According to r2SCAN+rVV10, the (110) facet of La₃TiO [Pm3̄m] has a specific surface energy of 1.17 J/m2.
At the r2SCAN+rVV10 level, the (001) facet of Ag₂Se [P2₁2₁2₁] shows a specific surface energy of 0.66 J/m2.